First-principles data

At the r²SCAN level, rhombohedral BaNi$_6$Ga$_{12}$ [R-3m, rhombohedral] shows a density of states at the Fermi level of 0.32 per eV per atom. At the r²SCAN level, tetragonal LaRhPtP [P4/nmm, tetragonal] shows a density of states at the Fermi level of 0.55 per eV per atom.